Computed values

According to DFT-LDA, an ultrathin sheet of arsenic triselenide (As2Se3) (P2_1/c) (2 layers) has an electron affinity (EA) of 4.30 eV.
According to GGA-PBEsol, a TiWGe2Si2(110) slab (F222) (4.1 Å film) has an average distance from each atom to its closest neighbor of 2.469 Å, a z_max − z_min of the slab's atomic positions of 3.352 Å and a shortest interatomic distance of 2.426 Å.
According to DFT-LDA, a sheet of HfVS4 (P2/m) (2 layers) has a magnetic moment per atom of 0.13 μ_B/atom.
According to RPBE, Pb substituting for Co in NiCo2S4 (I41/amd) (1 in 8) has a DOS within ~0.4 eV of E_F of 0.637 states/eV per atom.
At the PET-OMat-S+D3(BJ) (machine-learned potential) level, the (11-20) surface of Cd4HgS5 (R3m) (6.3 Å film) shows an E_surf of 0.54 J m⁻².
At the GGA-PBE level, a (11-20)-oriented surface of iron monoantimonide (FeSb) (P6_3/mmc) (6.0 Å film) shows an average distance from each atom to its closest neighbor of 2.569 Å, a z_max − z_min of the slab's atomic positions of 4.112 Å and a shortest interatomic distance of 2.502 Å.
At the GGA-PBEsol level, cristobalite-type boron phosphate shows a calculated width of the largest electronic gap close to E_F of 7.279 eV and a calculated E_LUMO − E_HOMO of 7.279 eV.
At the GGA-PBE level, a PtCuAl4(100) slab (I422) (12.3 Å film) shows an average distance from each atom to its closest neighbor of 2.537 Å, a z_max − z_min of the slab's atomic positions of 10.80 Å and a shortest interatomic distance of 2.483 Å.
According to PBEsol+D3(BJ), an ultrathin sheet of BiSbSeTe2 (R3m) (3 layers) (remark: doubtful) has an electron affinity (EA) of 4.59 eV.
At the PET-OMat-S (machine-learned potential) level, an ordered Sc0.75Al0.25N(010) slab (C2/m) (7.7 Å film) shows an E_surf of 2.53 J m⁻².
At the PBE0 level, the neutral arsenic vacancy (next to 1 Al and 3 In) in ordered In0.6Ga0.2Al0.2As (Cm) (30-atom cell) (remark: doubtful) shows a net spin magnetic moment per cell of 0.998 μ_B.
According to DFT-LDA, a (11-20)-oriented surface of zinc oxide (ZnO) (9.9 Å film) has a valence band maximum below the vacuum level of 6.52 eV. In experiments on ZnO (P63mc), the ionisation energy is 7.4 eV.
According to DFT-LDA, an ultrathin sheet of ordered NbSe0.5Te1.5 has a DOS within ~0.4 eV of E_F of 0.778 states/eV per atom.
According to GGA-PBE, a sheet of Sn3SeS2O3 has an alloy formation energy referenced to the corresponding Sn3Se4S2 and Sn3S2O4 sheets of 38.71 meV atom⁻¹.
According to GGA-PBEsol, a neutral N vacancy (site 2 of 6) in InGaAl4N6 (P3m1) (36-atom cell) has an average displacement of first-nearest-neighbor atoms away from the defect site of 0.017 Å and a largest host-atom relaxation distance of 0.059 Å.
At the PET-OMAD-S (machine-learned potential) level, Hf4AgIn (C2/m) shows a formation energy from the elements of -0.15 eV/atom.